Calculated properties

SiSSe, sheet, two layers, parallel, Se over Se; HSE06@PBE; computed smallest direct gap 1.994 eV
PdRuCo8 (P2/c), SL with (m, n) = (2, 2); PBEsol; density of states within about 0.4 eV of the Fermi level 1.333 states/eV per atom; spin polarisation near the Fermi level -30.91 %; largest spin moment on one atom 1.684 μB
CaBi2 (Cmcm); PBEsol; formation energy -0.59 eV/atom
HfZrGeSiO8 (I-4), SL with (m, n) = (1, 1); rSCAN; electron effective mass 2.92 m_e